C<sub>5</sub>H<sub>6</sub>CdCl<sub>3</sub>N<sub>3</sub>O<sub>2</sub> (space group C2/c) was studied in r2SCAN+rVV10, where its average QTAIM atomic volume of Cd equals 16.1 Å3, its average QTAIM atomic volume of C equals 9.3 Å3, its average QTAIM atomic volume of O equals 17.8 Å3, its average QTAIM atomic volume of N equals 12.6 Å3, its average QTAIM atomic volume of H equals 4.2 Å3 and its average QTAIM atomic volume of Cl equals 31.3 Å3.